| crystal | case | method | remark | result |
|---|---|---|---|---|
| a-InGaZnO (In:Ga:Zn = 1:1:2) | O atom (bonded to 1 In and 3 Zn; 3.07 Å from the defect) at an O vacancy holding one H (charge +1; as H on metal; the missing O was bonded to 1 In and 3 Zn; nearest metals Zn at 1.8 Å, In at 2.1 Å, Zn at 2.3 Å, Zn at 2.5 Å and Zn at 3.6 Å) | r2SCAN | such values missed their lab check; a learned potential made the glass | ¹⁷O QCC (C_Q) 1.75 MHz; asymmetry η$_Q$ of the quadrupole coupling tensor 0.45 |
| isolated H⁰–Cu⁰ atom pair | lowest electronic state found, classical scattering, repulsive part of the potential, vs. center-of-mass energy | scalar-relativistic LDA | not checked against measurements | transport cross-section σ$_{tr}$ at E = 100 eV 0.711 Å²; transport cross-section σ$_{tr}$ at E = 300 eV 0.340 Å²; transport cross-section σ$_{tr}$ at E = 1000 eV 0.125 Å²; transport cross-section σ$_{tr}$ at E = 3000 eV 0.0379 Å² |
| m-HfO$_2$ | interstitial C atom, charge +4, C1 symmetry, atom: the defect's C, with 4 O and 4 Hf as neighbours | r2SCAN | the structure may be metastable in r2SCAN | largest wavenumber from the one-atom partial Hessian (rest of the lattice frozen) 1000 cm⁻¹; Einstein wavenumber along the intermediate principal axis (all other atoms fixed) 928 cm⁻¹; lowest vibrational wavenumber from the single-atom partial Hessian (all other atoms frozen) 885 cm⁻¹ |
| 4H-SiC | As replacing C, lattice site of multiplicity 2 and Wyckoff letter b, bonded to 4 Si, bond lengths averaging 1.88 Å | HSE06 | - | nearest-neighbour As–Si distance, charge state +1 2.19 angstrom; displacement of As from the lattice site in charge state +1 0.01 angstrom; nearest-neighbour As–Si distance, charge state 0 2.20 angstrom; displacement of As from the lattice site in charge state 0 0.02 angstrom |